BaNi₃O₆ (P3̄1m)
functional: r2SCAN
magnetic moment: 0.0 μ_B/atom